Task: estimate the r2SCAN + Boltzmann transport with electron-phonon scattering result for Ti2Cd [I4/mmm] (remark: this method missed its lab check on Hall coefficients for a constant mean free path).
Answer: normal Hall coefficient at 295 K (low field along a, negative for n-type conduction) 11.3 ×10⁻¹⁰ m³/C, 295 K low-field ordinary Hall coefficient (B along c, electrons negative, holes positive) 2.30 ×10⁻¹⁰ m³/C, ordinary Hall effect (OHE) coefficient averaged over orientations at 295 K (weak field, negative for electrons) 8.30 ×10⁻¹⁰ m³/C and Hall mobility μH limited by electron-phonon scattering (T = 295 K, from orientationally averaged quantities) 24 cm2/V·s